| Formula | Space group | System | Functional | Theoretical band gap [eV] | observed |
|---|---|---|---|---|---|
| Zn2STe | P3m1 | (11-20)-plane biaxial strain: -1.5% | HSE06@PBE | 1.06 | unstrained ZnS0.5Te0.5 (alloy): band gap = 2.36 eV |
| Ba5SnO6 | - | sheet, on the lattice of Pb5SnO6 | HSE06@PBE | 0.93 | - |